Calculated properties

Calculations on GaPt5Zn4 [Pmmm] (spin-orbit: if heavy) with the Boltzmann equation for a metal (on r²SCAN's electron-phonon coupling, with PBEsol's spin-orbit correction) yield an intrinsic (phonon-limited) resistivity ρe-ph at T = 300 K (r²SCAN plus SOC correction, if any) of 5.43 micro-ohm cm, an electrical resistivity due to phonon scattering at 300 K in the direction of highest conductivity (r²SCAN plus any spin-orbit coupling correction) of 4.01 micro-ohm cm, a ρ_max/ρ_min over directions (r2SCAN, SOC-corrected where applicable) of 1.87, a conduction-electron mean free path at 300 K calculated with r2SCAN plus any correction for spin-orbit interaction of 26.9 nm, an electron transport relaxation time τtr at 300 K (Drude model, r2SCAN, incl. any SOC correction) of 20.2 fs and a r2SCAN square-wire resistivity ρ (w = 8 nm, T = 300 K, any SOC correction included) of 13.7 micro-ohm cm. With the Boltzmann equation for a metal (on r²SCAN's electron-phonon coupling, with PBEsol's spin-orbit correction), we obtain for B2 IrAl [Pm-3m] (spin-orbit: if heavy) an intrinsic (phonon-limited) resistivity ρe-ph at T = 300 K (r²SCAN plus SOC correction, if any) of 4.50 micro-ohm cm, an electrical resistivity due to phonon scattering at 300 K in the direction of highest conductivity (r²SCAN plus any spin-orbit coupling correction) of 4.50 micro-ohm cm, a ρ_max/ρ_min over directions (r2SCAN, SOC-corrected where applicable) of 1.00, a conduction-electron mean free path at 300 K calculated with r2SCAN plus any correction for spin-orbit interaction of 95.0 nm, a Drude relaxation time at 300 K of 68.9 fs and a r2SCAN square-wire resistivity ρ (w = 8 nm, T = 300 K, any SOC correction included) of 42.1 micro-ohm cm. Calculations on CuNSc2 [P4/mmm] (spin-orbit: if heavy) with phonons alone in r²SCAN, at 300 K yield an intrinsic (phonon-limited) resistivity ρe-ph at T = 300 K (r²SCAN plus SOC correction, if any) of 26.34 micro-ohm cm and a conduction-electron mean free path at 300 K calculated with r2SCAN plus any correction for spin-orbit interaction of 9.2 nm. Calculations on Ni3Si2Zn [P6/mmm] (spin-orbit: if heavy) with phonons alone in r²SCAN, at 300 K yield an intrinsic (phonon-limited) resistivity ρe-ph at T = 300 K (r²SCAN plus SOC correction, if any) of 15.64 micro-ohm cm and a conduction-electron mean free path at 300 K calculated with r2SCAN plus any correction for spin-orbit interaction of 7.2 nm. With the Boltzmann equation for a metal (on r²SCAN's electron-phonon coupling, with PBEsol's spin-orbit correction), we obtain for CuHg3Pd5 [I4mm] (spin-orbit: if heavy) an intrinsic (phonon-limited) resistivity ρe-ph at T = 300 K (r²SCAN plus SOC correction, if any) of 3.90 micro-ohm cm, an electrical resistivity due to phonon scattering at 300 K in the direction of highest conductivity (r²SCAN plus any spin-orbit coupling correction) of 3.86 micro-ohm cm, a ρ_max/ρ_min over directions (r2SCAN, SOC-corrected where applicable) of 1.02, a conduction-electron mean free path at 300 K calculated with r2SCAN plus any correction for spin-orbit interaction of 36.8 nm, a Drude relaxation time at 300 K of 38.6 fs and a r2SCAN square-wire resistivity ρ (w = 8 nm, T = 300 K, any SOC correction included) of 26.1 micro-ohm cm. With phonons alone in r²SCAN, at 300 K, we obtain for CInTi2 MAX phase (spin-orbit: if heavy) an intrinsic (phonon-limited) resistivity ρe-ph at T = 300 K (r²SCAN plus SOC correction, if any) of 11.77 micro-ohm cm and a conduction-electron mean free path at 300 K calculated with r2SCAN plus any correction for spin-orbit interaction of 18.3 nm. Calculations on Ag6LiPd [Fm-3m] (spin-orbit: if heavy) with phonons alone in r²SCAN, at 300 K yield an intrinsic (phonon-limited) resistivity ρe-ph at T = 300 K (r²SCAN plus SOC correction, if any) of 3.75 micro-ohm cm and a conduction-electron mean free path at 300 K calculated with r2SCAN plus any correction for spin-orbit interaction of 41.8 nm. With phonons alone in r²SCAN, at 300 K, we obtain for GeZr2 [I4/mcm] (spin-orbit: if heavy) an intrinsic (phonon-limited) resistivity ρe-ph at T = 300 K (r²SCAN plus SOC correction, if any) of 21.37 micro-ohm cm and a conduction-electron mean free path at 300 K calculated with r2SCAN plus any correction for spin-orbit interaction of 8.9 nm. With phonons alone in r²SCAN, at 300 K, we obtain for CuGa3Sr [I4mm] (spin-orbit: if heavy) an intrinsic (phonon-limited) resistivity ρe-ph at T = 300 K (r²SCAN plus SOC correction, if any) of 12.41 micro-ohm cm and a conduction-electron mean free path at 300 K calculated with r2SCAN plus any correction for spin-orbit interaction of 10.3 nm. With phonons alone in r²SCAN, at 300 K, we obtain for Al5CuNi3 [R3m] (spin-orbit: if heavy) an intrinsic (phonon-limited) resistivity ρe-ph at T = 300 K (r²SCAN plus SOC correction, if any) of 8.87 micro-ohm cm and a conduction-electron mean free path at 300 K calculated with r2SCAN plus any correction for spin-orbit interaction of 14.7 nm. Calculations on N2TiW [P-6m2] (spin-orbit: if heavy) with the Boltzmann equation for a metal (on r²SCAN's electron-phonon coupling, with PBEsol's spin-orbit correction) yield an intrinsic (phonon-limited) resistivity ρe-ph at T = 300 K (r²SCAN plus SOC correction, if any) of 34.63 micro-ohm cm, an electrical resistivity due to phonon scattering at 300 K in the direction of highest conductivity (r²SCAN plus any spin-orbit coupling correction) of 28.39 micro-ohm cm, a ρ_max/ρ_min over directions (r2SCAN, SOC-corrected where applicable) of 2.18, a conduction-electron mean free path at 300 K calculated with r2SCAN plus any correction for spin-orbit interaction of 19.1 nm, a Drude relaxation time at 300 K of 55.9 fs and a r2SCAN square-wire resistivity ρ (w = 8 nm, T = 300 K, any SOC correction included) of 78.0 micro-ohm cm. Calculations on AlB2-type NbB2 [P6/mmm] (spin-orbit: if heavy) with phonons alone in r²SCAN, at 300 K yield an intrinsic (phonon-limited) resistivity ρe-ph at T = 300 K (r²SCAN plus SOC correction, if any) of 9.95 micro-ohm cm and a conduction-electron mean free path at 300 K calculated with r2SCAN plus any correction for spin-orbit interaction of 6.6 nm.